Computed values

Ir2Si [Pnma], isolated Ni impurity / r2SCAN meta-GGA / E_sol(Ni): 0.05 eV / enthalpy of solution of Ni at saturation: 0.09 eV / Ni-induced volume change per dopant atom: -3.0 Å3
Hf2SnN MAX phase [P6_3/mmc], isolated Ni impurity / r2SCAN meta-GGA / E_sol(Ni): -0.10 eV / enthalpy of solution of Ni at saturation: 1.16 eV / Ni-induced volume change per dopant atom: -6.7 Å3